α-cristobalite SiO₂(101) surface with 4.9 single silanol groups per nm², band of the Si-O stretch of OH bonded to Si (mixed with the bend of OH bonded to Si; motion of the slab's own bonds; the lower in wavenumber of 2 such; 2 modes per cell) at the reacting site after the step O-H* + HfCp2Me2 → O-Hf(C5H5)2Me* + CH4, 1.6 nm² cell by r²SCAN+rVV10 (remark: not checked against measurements; the product may have lower forms) => IR intensity per cell from the dynamic dipole normal to the surface 18 km/mol